Calculated properties

With RPBE//rev-vdW-DF2, we obtain for HI adsorbed on Ir(111) precovered with 5.8 I per nm² (1.03 nm² cell) (remark: the same calculation in rev-vdW-DF2 missed its lab check on clean surfaces) a binding energy to the surface (negative if bound) of -0.08 eV.
With r2SCAN+rVV10, we obtain for Cs adatom on free-standing single-layer hexagonal BN with a four-atom vacancy (one N plus its three nearest neighbours) whose 6 rim atoms are singly H-terminated (remark: this method missed its lab check) a −ΔE_ads at the most stable site, relative to the free atom of 0.36 eV, a transition-state energy relative to the isolated atom, for passage through the sheet of 2.31 eV, a lowest-energy-site energy with respect to bulk cesium of 0.41 eV, an energy of the penetration transition state referenced to bulk Cs of 3.09 eV, an energy of the lowest-energy site referenced to the adatom on the pristine sheet of -0.08 eV and a transition-state energy for passing through the sheet, relative to an adatom on the pristine sheet of 2.59 eV.
Calculations on gaseous IrO2Br (name: bromodioxoiridium) with binary-encounter-Bethe (BEB) theory on G0W0 levels//ωB97X-D3(BJ) (remark: not checked against measurements) yield a maximum total electron-impact ionization cross section of 12.0 Å² and an electron energy at the peak of the ionisation cross section of 80 eV.
Calculations on MoO₂Cl₂ + HBr → MoO(OH)BrCl₂ (addition, gas phase) with PBE0-D3(BJ)//ωB97X-D3(BJ) (remark: not checked against measurements) yield a H(products) − H(reactants) at 298 K of -4.9 kJ mol⁻¹.
With rev-vdW-DF2//r2SCAN+rVV10, we obtain for the reaction O-H* + NbF5 → O-NbF4* + HF (first ligand exchange) on SiO₂(101) (α-cristobalite, 4.9 single silanols/nm²) (1.63 nm² supercell) (remark: r2SCAN+rVV10 missed its lab check on barriers; the path ends above the lowest product, and the step's own rise may be far lower) an overall activation energy (maximum energy increase from any state to any later state, including desorption) of 1.08 eV.
With hybrid DFT (HSE06), we obtain for a complex of a fluorine-for-nitrogen substitution and a scandium-for-gallium substitution in wurtzite GaN (P6₃mc) (minimum-energy configuration at every charge state) (remark: not checked against measurements) a relaxation volume of the defect with charge 0 of 9.7 Å³, a strain derivative of the formation energy in charge state 0 under tensile biaxial strain in the (001) plane of -131 meV/%, a lowest slope of formation energy vs. tensile strain among defect orientations, uniaxial stress along [100], charge 0 of -55 meV/% and a highest slope of formation energy vs. tensile strain among defect orientations, uniaxial stress along [100], charge 0 of -39 meV/%.
With r2SCAN+rVV10 on r2SCAN geometries, we obtain for ordinary-density a-SiO₂ from a bond-switching model, with one extra Co atom (averaged over the lowest-energy site in each cell) (remark: not checked against measurements; the glass is a bond-switching model) a (2+/1+) level relative to the valence band maximum of 1.83 eV, a (1+/0) level relative to the valence band maximum of 4.07 eV and a (0/1−) level relative to the valence band maximum of 4.74 eV.
Calculations on Hf migration by the vacancy mechanism in MoP (P-6m2) (on Mo's site, paired with a vacancy of Mo) with optB86b-vdW on r2SCAN geometries (remark: not checked against measurements; a structure wasn't relaxed in its final electronic state) yield an E_b(solute–vacancy), with E_b > 0 for attraction of 0.03 eV.
Calculations on Sb on Ga's site in zinc-blende GaP (F-43m) (charge -1, spin 1/2, about C3v symmetry, nucleus: P with 3 Ga at 2.32 to 2.35 Å and 1 Sb at 2.59 Å, 2.59 Å from the atom with the most spin, mean of 3 alike) with r2SCAN on HSE06 geometries (remark: the isotropic part lacks core polarization) yield an isotropic ³¹P hyperfine coupling constant of 17.2 MHz and a ³¹P anisotropic hyperfine coupling constant b (A∥ = a + 2b) of 17.6 MHz.
Calculations on Sc on Mg's site next to a vacancy of Mg in MgO (Fm-3m) (charge +2, spin 3/2, about C2v symmetry, nucleus: O with 5 Mg at 2.09 to 2.20 Å, 2.97 Å from the atom with the most spin, mean of 2 alike) with r2SCAN on HSE06 geometries yield a ¹⁷O quadrupolar coupling constant C_Q of -7.68 MHz and an integrated spin magnetization in the atom's Voronoi volume of 0.484 electrons.
Calculations on an O atom (bonded to 1 In and 3 Zn; 3.56 Å from the defect) at an O vacancy (charge 0; the missing O was bonded to 2 In and 2 Zn; nearest metals In at 1.7 Å, Zn at 2.1 Å, Zn at 2.4 Å, In at 2.6 Å and Zn at 3.2 Å) in amorphous In-Zn oxide (In:Zn = 1:2) with DFT (r2SCAN) (remark: not checked against measurements; a learned potential made the glass; it may ionize in a larger cell; with the core hole its sign may differ) yield an O 1s XPS binding energy shift (initial-state approximation) referenced to the mean of all O sites in the defect-free film of -0.17 eV and an O 1s binding energy shift in the initial-state approximation, relative to the same atom without the defect of 0.05 eV.
Calculations on a complex of a gallium-for-aluminum substitution and a copper interstitial in corundum (Al₂O₃) (charge +2, spin 1/2, about C1 symmetry, nucleus: O with 4 Al at 1.90 to 2.10 Å and 1 Cu at 2.00 Å, 2.0 Å from the atom with the most spin) with r2SCAN on HSE06 geometries (remark: in a test radical the isotropic part was over 25% off the all-electron value) yield a ¹⁷O isotropic hyperfine coupling constant of -17.4 MHz and an anisotropic part b of the ¹⁷O hyperfine interaction (A∥ = a_iso + 2b) of -9.33 MHz.
Calculations on the polar Pca2₁ phase of Hf₀.₅Zr₀.₅O₂ with 12.5 cat.% Ta and N on 6.25% of anion sites (cell and ions relaxed to zero stress, single Hf₁₄Zr₁₄Ta₄O₆₀N₄ SQS cell) with r2SCAN+rVV10 yield a Q_Bader(Ta), mean of 2.93 e, a Q_Bader(Hf), mean of 2.72 e, a Q_Bader(Zr), mean of 2.68 e, a Q_Bader(O), mean of -1.35 e and a Q_Bader(N), mean of -1.63 e.
Calculations on the third transition structure of aqueous HF cleaving the Si-O bond of Si(OH)₃-OSi(OSiH₃)₃ (SiO₂ cluster model) with H₃O⁺ present (3 further explicit waters, etchant at 1 mol/L, its parts already together, associative path; at this point: Si-O breaks) with ωB97M-V/SMD//B3LYP-D4 yield a Si(central)–O(leaving) Wiberg index of 0.20, an IAO-derived charge of the silicon center of 1.97 e and an intrinsic atomic orbital (IAO) charge of the departing oxygen of -0.86 e.
With DFT (r2SCAN), we obtain for La on Hf's site in HfSiO4 (I41/amd) (net spin 2 μB at charge +1 and 1 μB at charge 0) (remark: less sure for a partly filled level; one charge would lose its carrier to a band; depends on the cell's size; this method missed its lab check) a (1+/0) level relative to the valence band maximum of -0.11 eV and a (1+/0) level's depth below the conduction band minimum of 6.11 eV.
Calculations on the gas-phase reaction of GaF₃ with (CH₃)₂NNH₂ to form Ga(CH₃N(CH₃)NH)F₂ by proton transfer and HF elimination with collision-limit rate theory on PBE0-D3(BJ)//ωB97X-D3(BJ) (remark: the same calculation in ωB97M-V missed its lab check on rates; no saddle was found, and the real rate may be far lower; the pair may be trapped as a complex) yield a base-10 logarithm of an upper limit to the limiting high-pressure rate constant k_∞ in cm³ molecule⁻¹ s⁻¹ at 100 °C of -13.5, a base-10 logarithm of an upper limit to the limiting high-pressure rate constant k_∞ in cm³ molecule⁻¹ s⁻¹ at 200 °C of -12.8, a base-10 logarithm of an upper limit to the limiting high-pressure rate constant k_∞ in cm³ molecule⁻¹ s⁻¹ at 300 °C of -12.4 and a base-10 logarithm of an upper limit to the limiting high-pressure rate constant k_∞ in cm³ molecule⁻¹ s⁻¹ at 400 °C of -12.1.
Calculations on the aqueous cleavage of the Hf-O bond of Hf(OH)3-OY(OH)2(H2O) (a cluster model of doped or mixed HfO2) by acid hydrolysis with H3O⁺ (3 additional explicit water molecules, 1 M etchant, hydrolysis) with r2SCAN-D4/SMD//B3LYP-D4 (remark: this method missed its lab check; the change with temperature is unreliable; the metal has fewer neighbors than in many solids, so may react far more easily than its film; the metal may hold too few waters; ωB97M-V's barriers on metals are below measured ones; forms with a further bridge, which can be much lower, were left out) yield a per-bond log10 TST rate (rate in s⁻¹) for 1 M etchant at T = 80 °C of 6.5 and a per-bond log10 TST rate (rate in s⁻¹) for 1 M etchant at T = 160 °C of 7.7.
With r2SCAN+rVV10, we obtain for Pca2_1 ZrO₂:(La,Sc) with 6.25% La and 6.25% Sc on the cation sublattice and 3.12% charge-compensating V_O on the O sublattice (cell and ions relaxed to zero stress, single Zr₂₈La₂Sc₂O₆₂ SQS cell) (remark: not checked against measurements; a more distorted form of the stress-free polar phase is lower) a tr(ε_∞)/3 of 4.94.
With hybrid DFT (HSE06), we obtain for a complex of a zinc-for-aluminum substitution and a vacant nitrogen site in wurtzite AlN (P6₃mc) (charge +1, spin 1/2, about Cs symmetry, nucleus: Al with 3 N at 1.82 to 1.83 Å, 3.53 Å from the atom with the most spin) a ²⁷Al C_Q of 28.3 MHz, a nuclear quadrupole coupling asymmetry η of 0.05, an integrated spin magnetization in the atom's Voronoi volume of 0.113 electrons, an integrated p spin density inside the atomic PAW sphere of 0.010 electrons and a d-orbital spin population in the atom's PAW sphere of 0.005 electrons.
Calculations on a bilayer of BiTeBr (Te-Bi-Br from the bottom) sliding from AbC AcB to AbC BaC stacking (site order: bottom to top, uppercase = anion) with r2SCAN+rVV10 (remark: not checked against measurements) yield a sliding energy barrier per unit cell out of AbC AcB stacking of 16.92 meV per unit cell and a peak shear stress τ_max, sliding from the AbC BaC stacking of 277 MPa.
With ωB97M-V//r2SCAN+rVV10, we obtain for the etch step *HfF4 + *O + HF(g) + HF(g) → *HfF4-F + *O-H + HF(g) (HF splitting its H-F bond over HfF4 and O, with a second HF as the proton's relay) on F-terminated m-HfO₂(1̄11) (18.3 F nm⁻²) (1.31 nm² cell, Hf site starting with 1.96, 1.98 and 2.22 Å bonds to O and 2.01, 2.05, 2.14 and 2.34 Å bonds to F) (remark: not checked against measurements; a better way to the gas may need less; the product is barely a minimum; the surface is metastable, as it has a lower form) an energy of the desorbed gaseous product relative to its adsorbed state of 0.47 eV.
With r2SCAN+rVV10, we obtain for the TiB₂/o-Hf₀.₅Zr₀.₅O₂/TiB₂ stack in short circuit ((001)-oriented Pca2_1 film, Ti-terminated (0001) electrodes) (8 cation planes thick, ordered alloy, AlB2-type TiB2 strained to fit the film, abrupt single-domain model, polarization counted from cubic fluorite, polarized from bottom to top, with one O moved from the film's outermost layer into the electrode at the bottom interface, one per 79 Å², neutral cell, planes counted from the interface that the polarization points away from) (remark: not checked against measurements) an out-of-plane polar off-centering of cations relative to anions in cation plane 2 of 0.24 Å, an out-of-plane polar off-centering of cations relative to anions in cation plane 3 of 0.26 Å, an out-of-plane polar off-centering of cations relative to anions in cation plane 4 of 0.26 Å, an out-of-plane polar off-centering of cations relative to anions in cation plane 5 of 0.26 Å, an out-of-plane polar off-centering of cations relative to anions in cation plane 6 of 0.25 Å and an out-of-plane polar off-centering of cations relative to anions in cation plane 7 of 0.23 Å.
With r2SCAN+rVV10, we obtain for the reaction Si-Si + CH3OH → Si-OCH3 + H-Si of one molecule with one Si-Si bond in hydrogenated amorphous silicon (a-Si:H) containing 10% hydrogen (H₁₂Si₁₀₈ supercell) (at one 2.45 Å bond picked for a low transition state, with the attacked Si bonded to 1 H and 3 Si, and the leaving Si to 4 Si at angles of 109°, 119° and 122° to the bond, at the transition state) (remark: a learned potential made the glass) a Bader charge on the attacked Si atom of 0.78 e, a net Bader charge on the departing Si of 0.15 e, a net Bader charge on the reacting molecule's O of -1.33 e and a transferred-H Bader charge of 0.46 e.
Calculations on Br trapped at a vacancy of Ni in Ni₂Al₃ (P3̄m1) (bromine with 7 Al in its first coordination shell) with DFT (r2SCAN) (remark: not checked against measurements; the lowest interstitial has a host atom off its site, which may take a high barrier to reach) yield a vacancy trapping energy of interstitial bromine neglecting zero-point energy (positive when trapping is favorable) of 1.51 eV and an E_b of interstitial Br to the vacancy (with ZPE, E_b > 0 for attraction) of 1.51 eV.